DFT results

NaHTe (P2_1/m)
functional: HSE
theoretical E_gap: 2.86 eV

nickel manganese aluminum oxide (NiMnAl2O6) (R3), (0001) slab
functional: r2SCAN+U
surface energy σ: 1.78 J m-2

GeBr4 (P-43m)
functional: r2SCAN+rVV10
crystal density: 3.77 g/cm3
energy relative to competing phases: 30 meV atom⁻¹
E_coh: 2.64 eV/atom

ZrTiRu4Ge2 (P4/mmm)
functional: HSE
theoretical E_gap: 0.74 eV

Rb3PO4 (Pnma)
functional: HSE
theoretical E_g^dir: 5.42 eV

cubic CdSe (F-43m), start: HSE06
functional: G0W0@HSE06
minimum direct energy gap E_g from HSE06-based G₀W₀: 1.97 eV
E_g^dir − E_g (HSE06+G0W0): 0.00 eV
experiment: band gap = 1.67 eV (zincblende)

Nb-Co-Ni compound Nb4CoNi (P4/mcc), spin-orbit: if heavy
functional: linear response in r2SCAN
electron-phonon coupling constant λ: 0.63

Al2N3H3 (Cmc2_1)
functional: r2SCAN, for one domain at 0 K
abs(d_33): 1.2 pC/N

BeSiN2 (Pca2_1)
functional: r2SCAN+rVV10
formation energy: -1.46 eV/atom

Na4NiRuO6 (C2)
functional: r2SCAN+U
average volume per atom: 10.8 Å³/atom

LaO(O3) (Pmn21)
functional: r2SCAN+rVV10, with HSE06's ε∞
static relative permittivity: 13.4

zirconium oxide (Zr2O) (Pnnm)
functional: r²SCAN
crystal density: 6.92 g/cm3
energy relative to competing phases: 24 meV atom⁻¹
E_coh: 6.70 eV/atom
total DOS at the Fermi energy: 0.39 per eV per atom